{"formula": "trigonal C7Ti9", "sg": "P-31m, no. 162", "xc": "DFT (r2SCAN)", "magnetic moment [μB per atom]": 0.0}
{"formula": "cubic PbS(100)/orthorhombic MoO3(100) interface", "xc": "r2SCAN+rVV10 with HSE06 band edges", "valence offset (film less substrate) [eV]": 3.08, "conduction offset (film less substrate) [eV]": 0.322}
{"formula": "tetragonal In(101)/cubic GaSb(111)A stack", "xc": "r2SCAN+rVV10", "remark": "this method failed a lab check: work of separation", "work of separation [J/m²]": 1.07}
{"formula": "P-3m1 Ge2As2Te5(0001) on R3m MoS2(0001)", "xc": "r2SCAN+rVV10 with HSE06 band edges", "valence offset (film less substrate) [eV]": 0.720, "conduction offset (film less substrate) [eV]": -0.239}